First-principles data

compound & symmetry & theory & result \\
\hline
K2AgMnCl5 (potassium silver manganese chloride) & Cmc2_1, no. 36 & r2SCAN+U+rVV10 & Mn–Cl nearest-neighbor distance 2.44 Å; Ag–Cl nearest-neighbor distance 2.51 Å; K–Cl nearest-neighbor distance 3.03 Å \\
V2MoSe4S2 & P3m1, no. 156 & r2SCAN+rVV10 shifted to the HSE06 gap & calculated absorption onset relative to the band gap 0.30 eV; E_onset (direct absorption, α = 10/μm) 1.49 eV; optical absorption coefficient for vertical transitions at a wavelength of 589 nm 21 per μm; limiting efficiency of a 0.5-micrometre-thick solar cell based on the direct absorption spectrum 21.9 % \\
YPd2Au4 & I4/mmm & r2SCAN & orbital-resolved DOS at EF for Y 4d (eV⁻¹ per Y atom) 0.93; orbital-resolved DOS at EF for Pd 4d (eV⁻¹ per Pd atom) 0.34; orbital-resolved DOS at EF for Au 5d (eV⁻¹ per Au atom) 0.076 \\
KPH2S4 & I222, no. 23 & r2SCAN & ΔHf -0.50 eV/atom \\
intermetallic V4CrFe & C2/m, no. 12 & r2SCAN & cell volume per atom 12.5 Å^3/atom \\
intermetallic FeNiRh & I4mm, no. 107 & r2SCAN & mean Bader effective charge QB of Fe 0.60 e; mean Bader effective charge QB of Ni -0.10 e; mean Bader effective charge QB of Rh -0.50 e \\
BaSr(SeO3)2 & R-3, no. 148 & r2SCAN & ab-plane effective electron mass 1.9 m_0; electron effective mass along [001] 5.4 m_0 \\
Fr2MnF5 & P4/mmm & HSE06 & calculated minimum direct band gap 4.11 eV; calculated band gap with SOC 4.11 eV \\
BaCu4Sb2 & R-3m & r2SCAN & mean Bader effective charge QB of Ba 1.21 e; mean Bader effective charge QB of Cu 0.02 e; mean Bader effective charge QB of Sb -0.63 e \\
Sc3CSeF & P2_1/m, no. 11 & r2SCAN & ⟨V_Bader⟩(Sc) 12.8 Å³; ⟨V_Bader⟩(C) 18.2 Å³; ⟨V_Bader⟩(Se) 29.1 Å³; ⟨V_Bader⟩(F) 11.7 Å³ \\
YRhC2 (yttrium rhodium carbide) & Amm2, no. 38 & r2SCAN & imaginary part of the dielectric constant due to interband transitions at 0.5 eV 10; imaginary part of the dielectric constant due to interband transitions at 0.75 eV 23; imaginary part of the dielectric constant due to interband transitions at 1 eV 12; imaginary part of the dielectric constant due to interband transitions at 1.25 eV 6.5; imaginary part of the dielectric constant due to interband transitions at 1.5 eV 4.8; imaginary part of the dielectric constant due to interband transitions at 2 eV 12 \\
La2CoAuN (lanthanum cobalt gold nitride) & P4/mmm, no. 123 & r2SCAN & principal EFG component Vzz at the La site -22.6 ×10²¹ V/m²; (Vxx − Vyy)/Vzz at the La site 0.06; absolute value of the nuclear quadrupole coupling constant of lanthanum 112 MHz; highest NQR transition frequency for La 24.1 MHz; principal EFG component Vzz at the Co site -7.26 ×10²¹ V/m²; (Vxx − Vyy)/Vzz at the Co site 0.14 \\
TiRhZn6 & P-6m2 & r2SCAN & resistivity–mean free path product along the worst axis 31.7 ×10⁻¹⁶ Ω m² \\
intermetallic YPdZn4 & F-43m, no. 216 & r2SCAN & plasma energy ħω_p 3.83 eV; √⟨v_F²⟩ 3.64 ×10⁵ m/s; λ × ρ0 13.4 ×10⁻¹⁶ Ω m² \\
CuPdP2O7 & C2, no. 5 & r2SCAN+U & magnetic moment 0.00 μB/atom \\
Ta2V3Mo & R-3m & r2SCAN & resistivity–mean free path product along the worst axis 25.8 ×10⁻¹⁶ Ω m² \\